compound & system & theory & remark & average net atomic charge (Bader) per Ge atom bonded to it before the recoil is applied [e] \\
\hline
initially clean Ge(100)-p(2×2) (asymmetric dimers) with 1.6 HBr/nm² added & recoil ejection of Br from the surface, Br recoil perpendicular to and away from the surface, outermost site, 1 Br–Ge surface bond, cell area 1.28 nm², 0 K & DFT-r2SCAN & Bader's method divides the host's own bonds unreliably & 0.35 \\